Within DFT-LDA, Ca2MgAsSb (space group Cmc21) (remark: doubtful: it includes the strain energy of another functional's geometry) is found to have a formation enthalpy of -1.0 eV/atom.
Within PET-OMat-S (machine-learned potential), Ag12CuAu (space group Cmmm) is found to have a formation enthalpy of 0.0 eV/atom.
Within hybrid DFT (HSE06), HgGa2Se2 (space group C2/m) (remark: doubtful: it includes the strain energy of another functional's geometry) is found to have a formation enthalpy of -0.5 eV/atom.
TaSe2 (space group R-3m) was studied in HSE06+D3(BJ) (remark: doubtful: it includes the strain energy of another functional's geometry), where its formation enthalpy equals -0.9 eV/atom.
CePdAl3 (space group I4mm) was studied in hybrid DFT (HSE06) (remark: doubtful: it includes the strain energy of another functional's geometry), where its formation enthalpy equals -0.8 eV/atom.
Within DFT (PBEsol), Ta2Ti4SnPb (space group C2) is found to have a formation enthalpy of -0.1 eV/atom.
Ca3Mg2In3 (space group Immm) was studied in r2SCAN+D3(BJ)-ATM (remark: doubtful: it includes the strain energy of another functional's geometry), where its formation enthalpy equals -0.4 eV/atom.
Within r2SCAN+SOC, Hf2Ta2TeSe (space group Imma) (remark: doubtful: it includes the strain energy of another functional's geometry) is found to have a formation enthalpy of -0.7 eV/atom.